Task: estimate the optB88-vdW//rev-vdW-DF2 result for CH₃CH₂I* → C₂H₅* + I* on acac-precovered Ir(111) (3.1 acac/nm²) (1.61 nm² cell, acac: acetylacetonate) (remark: the same calculation in rev-vdW-DF2 missed its lab check on clean surfaces' barriers; the layer has a lower arrangement that the search missed; the layer rearranges into a higher form than its reference, and a lower one may exist; the search may have missed a lower arrangement of the layer; further bonds break past the saddle).
Answer: activation barrier from the adsorbed reactant 1.14 eV and energy of the transition state relative to the gas-phase reactant 0.64 eV

Task: estimate the optB88-vdW//rev-vdW-DF2 result for CHCCCH(ads) → 2 CHC(ads) on Rh(100) (remark: the same calculation in rev-vdW-DF2 missed its lab check).
Answer: activation barrier from the adsorbed reactant 1.31 eV and energy of the transition state relative to the gas-phase reactant -3.44 eV